DFT results

| Compound | Space group | Case | Theory | Result |
|---|---|---|---|---|
| diamond cubic Si | Fd-3m | vacancy of Si next to interstitial Li, charge +1, spin 1, about C3v symmetry | r2SCAN on HSE06 geometries | total spin-up minus spin-down population of the Li atoms 0.29 electrons; total spin-up minus spin-down population of the Si atoms 1.71 electrons |
| rock-salt MgO | - | defect pair of O-site N and Mg-site Li, Q = +3, S = 1/2, point group ~Cs | r2SCAN on HSE06 geometries | total spin-up minus spin-down population of the Li atoms 0.03 electrons; total spin-up minus spin-down population of the Mg atoms 0.02 electrons; total spin-up minus spin-down population of the N atoms 0.57 electrons; total spin-up minus spin-down population of the O atoms 0.38 electrons |